We ran DFT (r2SCAN) on planar-constrained hexagonal h-AlN with 16.7% of the cations replaced by Ca and 16.7% by Ti (εxx = εyy = -2% referred to the wurtzite phase's (0001) plane, one SQS realization, Al32Ca8Ti8N48) (remark: not checked against measurements) and found that its energy referenced to the wurtzite film is 486.1 meV per formula unit.
When a C atom (bonded to 3 F and C; one of 2 alike) of intact adsorbed hexafluoroacetylacetone (enol) on pristine p(2×2)-reconstructed Ge(100) with buckled dimers (at a coverage of 0.78/nm²) is calculated with PBEsol ΔSCF on r2SCAN+rVV10 geometries (remark: its lab check passed, but had no case like this; less sure, as electrons probably drifted into a level that the hole pulls down), the EB(C 1s) (adsorbate-free surface E_vac = 0, calibrated to one experimental line) is 296.29 eV.